First-principles data

| crystal | space group | functional | result | measured |
|---|---|---|---|---|
| LaAg2HgSi | I4mm | PET-OMat-S (machine-learned potential) | G_VRH 19.90 GPa; polycrystalline Young's modulus (Hill) 54.52 GPa; elastic tensor component C11 94.26 GPa; elastic tensor component C12 55.25 GPa; elastic tensor component C13 63.78 GPa; elastic tensor component C33 75.69 GPa | - |
| Ga2Al2Sb3P7 | Imm2 | SevenNet-0 (machine-learned potential) | G_VRH 12.72 GPa; polycrystalline Young's modulus (Hill) 35.62 GPa; Poisson's ratio (Voigt–Reuss–Hill average) 0.400; longitudinal sound speed in the polycrystalline material 4.436 km s⁻¹; transverse elastic wave velocity in the polycrystal 1.808 km s⁻¹; ΘD (elastic) 212.3 K | - |
| ScCoZn | Imma | PET-OMat-S (machine-learned potential) | G_VRH 42.65 GPa; polycrystalline Young's modulus (Hill) 113.6 GPa; Poisson's ratio (Voigt–Reuss–Hill average) 0.332; longitudinal sound speed in the polycrystalline material 5.217 km s⁻¹; transverse elastic wave velocity in the polycrystal 2.616 km s⁻¹; ΘD (elastic) 353.9 K | - |
| NaCl-type cesium bromide | - | LDA | G_VRH 6.46 GPa; polycrystalline Young's modulus (Hill) 17.14 GPa; elastic tensor component C11 41.24 GPa; elastic tensor component C12 4.18 GPa; elastic tensor component C44 2.59 GPa; maximum zone-centre vibrational frequency of the computational cell 88.24 cm-1 | CsBr (cubic, Pm-3m): shear modulus = 8.8 GPa (polycrystal, 293 K), Young's modulus = 23 GPa (293 K, polycrystalline average calculated from single-crystal elastic data) |